Computed values

Crystal	Case	Method	Result
second transition state in the aqueous cleavage of the Ga-O bond of Ga(OH)2(H2O)-OSn(OH)3 (a cluster model of an oxide of In, Ga, Zn or Sn, such as IGZO or ITO) by H2O2 (keeping its O-O bond)	3 further explicit waters, etchant at 1 mol/L, a path on which the metal first binds the new group; at this point: Ga-O breaks	B3LYP-D4/C-PCM	interatomic distance r(Ga-O) for the bond to the departing group 2.515 Å; magnitude of the unstable-mode frequency 62 cm^-1
third intermediate in the aqueous cleavage of the Ga-O bond of Ga(OH)2(H2O)-OSi(OH)3 (a cluster model of a silicate of Ga) by H2O2 (keeping its O-O bond)	3 further explicit waters, etchant at 1 mol/L, a path on which the metal first binds the new group; at this point: with the bond whole and a new group other than water on the metal	B3LYP-D4/C-PCM	interatomic distance r(Ga-O) for the bond to the departing group 2.103 Å
2nd TS of Ga-O scission in Ga2O3 wet etching (etchant H3PO4, water solvent, cluster model Ga(OH)F(H2O)-OGa(OH)2(H2O))	3 further explicit waters, etchant at 1 mol/L, a path on which the metal first binds the new group; at this point: Ga-O breaks	B3LYP-D4/C-PCM	interatomic distance r(Ga-O) for the bond to the departing group 3.097 Å; magnitude of the unstable-mode frequency 60 cm^-1